Simulation summary

1. Mg-Zn compound Mg₅Zn in No. 155, (101̄0) slab, d_slab = 6.2 Å: HISS density of states within about 0.2 eV of the Fermi level 0.330 states/eV per atom
2. magnesium tantalum germanide (MgTaGe) in No. 129, (001) slab, d_slab = 14.0 Å: PBEsol density of states within about 0.2 eV of the Fermi level 0.579 states/eV per atom
3. Ca-Pt-Au compound Ca₂PtAu in No. 123: LDA (remark: doubtful) density of states within about 0.2 eV of the Fermi level 0.414 states/eV per atom
4. Sr-Pd-Ni-Al compound SrPdNiAl₅ in No. 44, (010) slab, d_slab = 10.8 Å: r2SCAN+rVV10 density of states within about 0.2 eV of the Fermi level 0.498 states/eV per atom
5. Mn-Fe-Pd-Ni compound Mn₂Fe₂PdNi₃ in No. 123, (110) slab, d_slab = 3.7 Å: PBEsol density of states within about 0.2 eV of the Fermi level 0.923 states/eV per atom, spin polarisation near the Fermi level -38.29 %, largest spin moment on one atom 3.685 μB
6. Nb-Ir-In compound Nb₂Ir₂In in No. 127: HSE06 density of states within about 0.2 eV of the Fermi level 0.412 states/eV per atom
7. Sr-Au-Bi compound SrAuBi in No. 216: PBEsol density of states within about 0.2 eV of the Fermi level 0.122 states/eV per atom
8. francium tungsten bromide (Fr₂WBr₆) in No. 225, (111) slab, d_slab = 12.3 Å: BEEF-vdW density of states within about 0.2 eV of the Fermi level 1.658 states/eV per atom
9. magnesium scandium gold silicide (MgScAu₂Si₂) in No. 187: TM density of states within about 0.2 eV of the Fermi level 0.310 states/eV per atom
10. Au-Cu-In compound Au₂Cu₃In in No. 189, (101̄0) slab, d_slab = 17.0 Å: r2SCAN (remark: doubtful: the cells may differ in a second way, such as a distortion that only some of them made, so their differences needn't come from the stated change) density of states within about 0.2 eV of the Fermi level 0.273 states/eV per atom
11. scandium ruthenium cobalt phosphide (ScRuCoP₂) in No. 119, (100) slab, d_slab = 7.6 Å: r2SCAN density of states within about 0.2 eV of the Fermi level 0.592 states/eV per atom
12. (110) MnP-type zirconium monotelluride surface, d_slab = 10.0 Å: r2SCAN+D3(BJ)-ATM+SOC density of states within about 0.2 eV of the Fermi level 0.676 states/eV per atom
13. Ca-La-Pd compound CaLa₂Pd₂ in No. 127: HSE06 density of states within about 0.2 eV of the Fermi level 0.723 states/eV per atom
14. Fr3Bi in Fm-3m: r2SCAN+SOC (remark: doubtful) density of states within about 0.2 eV of the Fermi level 0.240 states/eV per atom
15. magnesium yttrium sulfide (MgY₂S₃) in No. 139, (110) slab, d_slab = 10.7 Å: HSE03 density of states within about 0.2 eV of the Fermi level 0.316 states/eV per atom
16. Ba-Mg-Cu compound BaMgCu₂ in No. 194, (112̄0) slab, d_slab = 9.0 Å: r2SCAN density of states within about 0.2 eV of the Fermi level 0.548 states/eV per atom
17. V3W2Mo3 in Immm, (100) surface, 7.7 Å film: vdW-DF3-opt2 density of states within about 0.2 eV of the Fermi level 0.920 states/eV per atom
18. CsPtF6 in R-3m, (11-20) surface, 12.0 Å film: vdW-DF3-opt2 density of states within about 0.2 eV of the Fermi level 1.725 states/eV per atom
19. IrNiSn4 in P4/mmm, (101) surface, 3.6 Å film: BEEF-vdW (remark: doubtful) density of states within about 0.2 eV of the Fermi level 0.725 states/eV per atom
20. La-Ag-Zn compound LaAg₂Zn, (112̄0) thin film, approximately 11 Å thick, indexed in the ordered unit cell, with Li on the outermost Ag sites: HSE06 density of states within about 0.2 eV of the Fermi level 0.764 states/eV per atom
21. V-Mo-Cr compound V₂MoCr in No. 123, (110) slab, d_slab = 8.4 Å: r2SCAN+rVV10 density of states within about 0.2 eV of the Fermi level 0.975 states/eV per atom
22. Ag-Cu compound Ag₃Cu in No. 166: r2SCAN+SOC density of states within about 0.2 eV of the Fermi level 0.259 states/eV per atom, mean Fermi velocity 13.33 10⁵ m/s
23. Mo₂NbS₂Se₄ in No. 8, 2D sheet, 2-layer slab: LDA density of states within about 0.2 eV of the Fermi level 0.461 states/eV per atom
24. BaZn2InSn in P4/nmm, (100) surface, 4.6 Å film: vdW-DF-C09 density of states within about 0.2 eV of the Fermi level 0.587 states/eV per atom
25. Ir-Al compound Ir₄Al, (100) thin film, ~9 Å thick ({310} of the parent cubic lattice), outermost Ir replaced by Pt: PBEsol density of states within about 0.2 eV of the Fermi level 0.853 states/eV per atom
26. tantalum arsenide (TaAs) in No. 194, (101̄0) slab, d_slab = 11.6 Å: r2SCAN density of states within about 0.2 eV of the Fermi level 0.565 states/eV per atom
27. Sc-Pd-Au compound ScPdAu₄ in No. 12: PBEsol density of states within about 0.2 eV of the Fermi level 0.433 states/eV per atom, shear modulus (Hill average) 46.05 GPa, Young's modulus (Hill average) 126.3 GPa, Poisson's ratio (Hill average) 0.371, longitudinal speed of sound in a polycrystal 3.812 km/s, transverse speed of sound in a polycrystal 1.724 km/s
28. Zr6GaBi2 in P-62m, (10-10) surface, 13.3 Å film: r2SCAN density of states within about 0.2 eV of the Fermi level 0.895 states/eV per atom
29. Ag-In-Bi compound Ag₂In₃Bi in No. 42: HSE06 density of states within about 0.2 eV of the Fermi level 0.385 states/eV per atom
30. Sr-In-Al compound Sr₃In₄Al₂ in No. 12, (010) slab, d_slab = 7.3 Å: r2SCAN density of states within about 0.2 eV of the Fermi level 0.674 states/eV per atom
31. titanium niobium silicide (TiNbSi₄) in No. 12, (001) slab, d_slab = 21.5 Å: r2SCAN density of states within about 0.2 eV of the Fermi level 0.401 states/eV per atom
32. strontium nickel copper phosphide (Sr₂NiCuP₂) in No. 187: r2SCAN density of states within about 0.2 eV of the Fermi level 0.362 states/eV per atom